crystal & symmetry & case & method & remark & γ$_{surf}$ [J/m²] & measured \\
\hline
Ge2SiC3 & Cm & (010) surface, 4.8 Å film & LDA & doubtful: it includes the strain energy of another functional's geometry & 1.49 & - \\
WC-type NbN & P-6m2 & (11-20) surface, 8.9 Å film & PBE & - & 2.86 & - \\
NiCu$_{2}$ & Fm$\bar{3}$m, no. 225 & (110) surface plane, 9.4-Å-thick slab & SevenNet-l3i5 (machine-learned potential) & - & 1.23 & - \\
SrMn$_{2}$As$_{2}$ & P$\bar{3}$m1, no. 164 & (11$\bar{2}$0) surface plane, 4.0-Å-thick slab & r2SCAN & not the ground state; doubtful: it includes the strain energy of another functional's geometry & 0.63 & - \\
HfZrSe$_{4}$ & P2$_{1}$/m, no. 11 & (010) surface plane, 4.0-Å-thick slab & PET-MAD-S 1.6+D3(BJ) (machine-learned potential) & - & 0.49 & - \\
Zn$_{3}$SSe$_{2}$ & P6$_{3}$mc, no. 186 & (10$\bar{1}$0) surface plane, 3.4-Å-thick slab & PET-OMAD-S (machine-learned potential) & - & 0.31 & - \\
Al$_{2}$PSb & R3m, no. 160 & (11$\bar{2}$0) surface plane, 6.2-Å-thick slab & PET-OMAD-S+D3(BJ) (machine-learned potential) & - & 0.95 & - \\
ε-FeSi-type NiSi & - & (001) surface plane, 6.8-Å-thick slab & PBEsol & doubtful: it includes the strain energy of another functional's geometry & 1.36 & - \\
wurtzite BP & - & (11$\bar{2}$0) surface plane, 9.5-Å-thick slab & RPBE & doubtful: it includes the strain energy of another functional's geometry & 1.53 & - \\
RuO2 & P42/mnm & (001) surface, 7.8 Å film & PBE & - & 1.68 & - \\
Tl$_{2}$As$_{2}$TiS$_{6}$ & P$\bar{3}$, no. 147 & (10$\bar{1}$0) surface plane, 17.2-Å-thick slab & PW91 & doubtful: it includes the strain energy of another functional's geometry & 0.29 & - \\
Al4PAs3 & Cm & (010) surface, 4.0 Å film & PET-OMat-S+D3(BJ) (machine-learned potential) & - & 0.82 & - \\
rock-salt CaSe & Fm-3m & (001) surface, 17.9 Å film & BLYP & doubtful: it includes the strain energy of another functional's geometry & 0.26 & - \\
quartz (SiO$_{2}$) & P3$_{2}$21, no. 154 & (0001) surface plane, 7.3-Å-thick slab & r2SCAN & doubtful: it includes the strain energy of another functional's geometry & 2.51 & SiO2 (quartz, P3121): mean surface energy = 0.78 J/m² (powder) \\
Nb$_{2}$AlC MAX phase & P6$_{3}$/mmc, no. 194 & (10$\bar{1}$0) surface plane, 10.8-Å-thick slab & r2SCAN & doubtful: it includes the strain energy of another functional's geometry & 2.98 & - \\
CeHfN2 & P4/mmm & (110) surface, 9.5 Å film & MACE-MPA-0 (machine-learned potential) & - & 0.76 & - \\
FeB-type TiSi & Pnma & (010) surface, 7.3 Å film & PBEsol & doubtful: it includes the strain energy of another functional's geometry & 2.16 & - \\
CoCu$_{2}$ & I4/mmm, no. 139 & (001) surface plane, 11.0-Å-thick slab & EAM (force field) & - & 1.47 & - \\
β-Si$_{3}$N$_{4}$ & - & (0001) surface plane, 5.8-Å-thick slab & PET-MAD-S 1.6 (machine-learned potential) & - & 2.89 & Si3N4 (phase not stated): mean surface energy = 1.8 J/m² (powder, clean, not oxidised) \\
ZrTiSi$_{2}$ & Pmn2$_{1}$, no. 31 & (100) surface plane, 3.7-Å-thick slab & SevenNet-l3i5 (machine-learned potential) & - & 1.93 & - \\
Sn$_{2}$PbS$_{3}$ & P$\bar{3}$m1, no. 164 & (10$\bar{1}$0) surface plane, 14.5-Å-thick slab & PBEsol & doubtful: it includes the strain energy of another functional's geometry & 0.55 & - \\
delafossite LaCuO$_{2}$ & R$\bar{3}$m, no. 166 & (11$\bar{2}$0) surface plane, 5.7-Å-thick slab & r2SCAN & - & 0.88 & - \\
InGa3As4 & Cm & (010) surface, 4.1 Å film & PET-MAD-S 1.6 (machine-learned potential) & - & 0.48 & - \\
TiMoN$_{2}$O$_{2}$ & C2/m, no. 12 & (001) surface plane, 18.9-Å-thick slab & optB88-vdW & doubtful: it includes the strain energy of another functional's geometry & 0.83 & - \\